{"compound": "trigonal As3B2Ga", "space_group": "P3m1, #156", "system": "neutral H_i, 24-atom supercell, referenced to the pure elements", "method": "DFT (PBEsol)", "E_f [eV]": 1.07}
{"compound": "hexagonal HfMoN2", "space_group": "P-6m2, #187", "system": "neutral Hf_Mo, 36-atom supercell, referenced to the pure elements", "method": "SevenNet-l3i5 (machine-learned potential)", "E_f [eV]": -3.01}
{"compound": "trigonal As5GaIn5P", "space_group": "P3m1, #156", "system": "neutral Va_As (site 3 of 5), 36-atom supercell, referenced to the pure elements", "method": "DFT (LDA)", "remark": "doubtful: it includes the strain energy of another functional's geometry", "E_f [eV]": 2.61}
{"compound": "hexagonal CuSbSr", "space_group": "P63/mmc, #194", "system": "neutral Cu_Sb, 24-atom supercell, referenced to the pure elements", "method": "DFT (PBE)", "E_f [eV]": 2.63}